First-principles data

[AM05] ordered NiWSi1.5Ge0.5 (space group P4mm): ΔE_f = -0.13 eV atom⁻¹
[PBEsol] Ru3Pd3Al5In (space group Cmm2): ΔE_f = -0.71 eV atom⁻¹
[r2SCAN] Co2Cu3Al3 (space group Pmmm) (remark: doubtful): ΔE_f = -0.20 eV atom⁻¹
[rVV10] C12H16Cl2AgN4O2 (space group P-1) (remark: doubtful: a missing or small moment may come from starting with too little spin, or none): ΔE_f = -0.23 eV atom⁻¹
[HSE06] IrPbTe4 (space group P2/m) (remark: doubtful: it includes the strain energy of another functional's geometry): ΔE_f = -0.23 eV atom⁻¹
[vdW-DF2] MgY3Al2 (space group P4/mmm): ΔE_f = -0.34 eV atom⁻¹
[HSE06] MgGa6Al (space group P4/mmm): ΔE_f = 0.00 eV atom⁻¹
[r2SCAN] YTiVIr2 (space group I-4m2): ΔE_f = -0.79 eV atom⁻¹
[PET-OMat-S (machine-learned potential)] BaPb2 (space group P6/mmm): ΔE_f = -0.41 eV atom⁻¹
[r2SCAN] Zn2SiAs3 (space group Cm): ΔE_f = -0.21 eV atom⁻¹
[r2SCAN] ordered ZrFe4Si0.5Ge1.5 (space group Amm2), FM state: ΔE_f = -0.27 eV atom⁻¹
[r2SCAN] Ni6Mn5Fe (space group C2/m) (remark: doubtful: it relaxed to a cell whose proportions differ from the given one's by over 8%): ΔE_f = -0.12 eV atom⁻¹